{"compound": "Cr2Ti2C3", "space_group": "C2/m", "method": "r²SCAN", "formation enthalpy [eV atom⁻¹]": -0.57}
{"compound": "Al4Te2SeS", "space_group": "R3m", "method": "PET-MAD-S 1.6+D3(BJ) (machine-learned potential)", "formation enthalpy [eV atom⁻¹]": -0.62}
{"compound": "CaY2Ag2Au", "space_group": "I4mm", "method": "HSE", "formation enthalpy [eV atom⁻¹]": -0.50}
{"compound": "H8PNF2", "space_group": "F-43m", "method": "RPA@r2SCAN", "formation enthalpy [eV atom⁻¹]": -0.61}